Calculations on a neutral H interstitial in RuAgBi2O6 (R3) (30-atom cell) with PBEsol (remark: doubtful: the moment doesn't fit the electron count, so bands are partly filled on this k-mesh) yield a DOS near EF (about ±0.4 eV) of 0.368 states/eV per atom, a spin polarization P close to the Fermi level of -12.77 %, a net spin magnetization integrated over the cell of 2.614 μB and a maximum local spin moment of 1.182 μB.
With HSE06, we obtain for a (11-20)-oriented HgGa4P4Se surface (R3m, no. 160) (t_film = 7.8 Å) an ionization potential of 5.90 eV.
With r2SCAN, we obtain for a neutral Nb vacancy in Ta5NbC6 (P-3m1) (48-atom cell) a mean radial shift ⟨Δr⟩ of the defect's first neighbours (negative if inward) of 0.039 Å and a maximum host-atom displacement Δr_max of 0.089 Å.
With HSE06, we obtain for Ni incorporated on the Pd sublattice (NiPd) in Sr6PdZn (P-31c, no. 163) (1 of 4 replaced) a DOS near EF (about ±0.4 eV) of 0.771 states/eV per atom.
Calculations on the (001) surface of Nb6Mo5Pt (Immm) (20.3 Å film) with HSE06 yield a DOS near EF (about ±0.2 eV) of 0.497 states/eV per atom.
With r2SCAN+D4, we obtain for N incorporated on the S sublattice (NS) (site 2 of 4) in SrB2S4 (Cc, no. 9) (1 of 24 replaced) (remark: doubtful: the cell isn't fully relaxed) a calculated largest eigenvalue gap in the neighborhood of the Fermi level of 1.864 eV and a calculated energy gap between occupied and unoccupied states of 1.197 eV.
Calculations on HfZr2TiSi4O16 (P-4m2) with LDA (remark: doubtful: it includes the strain energy of another functional's geometry) yield an enthalpy of formation of -3.41 eV per atom.
Calculations on a (11-20)-oriented InGa4NAs4 surface (R3m, no. 160) (t_film = 7.8 Å) with HISS yield an EA of 3.93 eV.
Calculations on a (100) film of CaCo2P2 (about 8 Å thick (on the ordered crystal's own axes)) with LDA yield a DOS near EF (about ±0.2 eV) of 0.805 states/eV per atom.
With r2SCAN, we obtain for Na incorporated on the Ca sublattice (NaCa) in C15 CaPd2 (Fd-3m, no. 227) (Na doping level: 25%) a DOS near EF (about ±0.4 eV) of 0.430 states/eV per atom.
With LDA, we obtain for P incorporated on the S sublattice (PS) (site 3 of 3) in CdZn3S3Te (Cm, no. 8) (1 of 12 replaced) a calculated largest eigenvalue gap in the neighborhood of the Fermi level of 0.213 eV and a calculated energy gap between occupied and unoccupied states of 0.000 eV.
With MN15, we obtain for Bi substituting for Mg in Rb3MgH5 (I4/mcm) (1 in 4) a calculated largest eigenvalue gap in the neighborhood of the Fermi level of 3.107 eV, a calculated energy gap between occupied and unoccupied states of 3.107 eV, a net spin magnetization integrated over the cell of 1 μB and a maximum local spin moment of 0.322 μB.
Calculations on a (100)-oriented BaAl2Te4 surface (P4/nbm, no. 125) (t_film = 16.9 Å) with LDA yield an ionization potential of 5.70 eV.
With PBEsol, we obtain for N substituting for O (next to 1 Bi) in KBa2BiO5 (Immm) (1 in 20) a net spin magnetization integrated over the cell of 1 μB and a maximum local spin moment of 0.680 μB.
Calculations on a (11-20)-oriented CaYTeSe surface (R3m, no. 160) (t_film = 8.4 Å) with r2SCAN+rVV10 (remark: doubtful: it includes the strain energy of another functional's geometry) yield a surface energy σ of 0.95 J m-2.
Calculations on a (010)-oriented AuGaSe2 surface (Pna2_1, no. 33) (t_film = 8.5 Å) with r2SCAN yield an EA of 3.66 eV.
Calculations on a neutral La vacancy (VLa) in LaCuO3 (P2_1/c, no. 14) (calculated in a cell of 40 atoms) with r2SCAN yield a net spin magnetization integrated over the cell of 3 μB and a maximum local spin moment of 0.559 μB.
Calculations on a sheet of Sb2S3 (P21/m) (3 layers) with EV93 yield a calculated minimum vertical band gap of 1.260 eV. As measured, bulk Sb2S3 (Pnma) has a smallest direct gap of 1.72 eV (single crystal, optical absorption).
With HSE06, we obtain for a neutral Si vacancy (VSi) in Hf4CuSi (P4/mcc, no. 124) (calculated in a cell of 24 atoms) a DOS near EF (about ±0.4 eV) of 0.813 states/eV per atom.
Calculations on a neutral Mo vacancy in MoIr2Al8 (Immm) (44-atom cell) with r2SCAN yield a mean radial shift ⟨Δr⟩ of the defect's first neighbours (negative if inward) of -0.110 Å and a maximum host-atom displacement Δr_max of 0.160 Å.
Calculations on neutral N at an interstitial site (N_{i}) in Sc4As2SeS (P2/m, no. 10) (calculated in a cell of 32 atoms) with BEEF-vdW yield a DOS near EF (about ±0.4 eV) of 0.398 states/eV per atom.
Calculations on a neutral N vacancy (VN) (site 1 of 5) in Ga3Al3N5P (Pm, no. 6) (24 atoms per supercell, pure elements as reference) with HSE06 (remark: doubtful: it includes the strain energy of another functional's geometry) yield a defect formation enthalpy ΔHf of 4.52 eV.
Calculations on a neutral Ge vacancy (VGe) in Nb2BGe (P6_3/mmc, no. 194) (calculated in a cell of 32 atoms) with PBEsol (remark: doubtful) yield a DOS near EF (about ±0.4 eV) of 0.513 states/eV per atom.
Calculations on the (100) surface of Pt2CuZn (I4/mmm) (4.0 Å film) with SOGGA (remark: doubtful: it includes the strain energy of another functional's geometry) yield a surface energy σ of 2.19 J m-2.